| Compound | Symmetry | Functional | Heat of formation [eV atom⁻¹] |
|---|---|---|---|
| Hg2Sr3 | P4/mbm | DFT (r2SCAN) | -0.5 |
| OPbSc3 | Pm-3m | r2SCAN+rVV10 | -1.5 |
| Br3Cl3MoRb | Cm | r2SCAN+U+rVV10 | -1.1 |
| Pr2Cu5Al5 | Pmmm | DFT (r2SCAN) | -0.5 |
| BrErMoO4 | P-1 | hybrid DFT (HSE06) | -2.5 |
| SSc6Te2 | P21/c | DFT (r2SCAN) | -1.0 |
| AsSeSi | Pnna | HSE06+D3 | -0.3 |
| Cs2Li3GaO4 | Ibam | hybrid DFT (HSE06) | -1.8 |
| CCaLa | R3m | DFT (r2SCAN) | -0.1 |
| AgCa2O6Ta | P21/m | DFT (r2SCAN) | -2.5 |
| SrMgIn2 | Cmcm | r2SCAN+rVV10 | -0.4 |
| Mg4S3Te | Pm-3m | hybrid DFT (HSE06) | -1.3 |
| AgHg2AlSe4 | I-42m | hybrid DFT (HSE06) | -0.5 |
| FeO7Sr3Ti | I4mm | r2SCAN+U | -2.9 |
| Mg30CdZnO32 | P4/mmm | hybrid DFT (HSE06) | -2.7 |
| S9Sb8Se3 | P-1 | r2SCAN+rVV10 | -0.3 |